Computed values

crystal; symmetry; case; functional; remark; result; measured
ordered CdS₀.₇₅Te₀.₂₅; P3m1; -; PBEsol; -; lowest optical phonon at the zone centre (negative if imaginary) 23.30 cm⁻¹; -
Mg₂PbZrO₆; Fm3̄m; -; PBEsol; -; volume 13.9 Å³/atom; -
YbC₆; P6₃/mmc; -; PBEsol; -; volume 10.1 Å³/atom; -
Cd₆S₃SeTe₂; P3m1; biaxial ε_∥ = +1.5%, (0001) plane; PET-MAD-S 1.6 (machine-learned potential); -; "energy relative to the unstrained cell 3.089 meV/atom; mean in-plane stress, positive in tension 1.115 GPa"; -
Ga2TeSe; P3m1; -; r2SCAN; -; mean electron effective mass 0.14 m_e; -
LuGdO₃; P3m1; -; MACE-MPA-0 (machine-learned potential); without LO-TO splitting; highest zone-center phonon frequency 491 cm-1; -
CaSO4; F-43m; +2% uniaxial strain along [111]; PBE; -; "lowest optical phonon at the zone centre (negative if imaginary) -30.01 cm⁻¹; mean electronic relative permittivity 1.833; long-wavelength refractive index (mean over directions) 1.354; birefringence (extraordinary less ordinary index) 0.003"; unstrained CaSO4 (anhydrite, Cmcm): electronic permittivity 2.5 (polycrystal, optical frequencies), refractive index 1.575 (at 589 nm, single listed index), size of the birefringence 0.044 (at 589 nm)
ordered Sb₂Te₀.₅Se₀.₅; P3̄m1; -; SevenNet-0 (machine-learned potential); -; lowest optical phonon at the zone centre (negative if imaginary) 16.65 cm⁻¹; -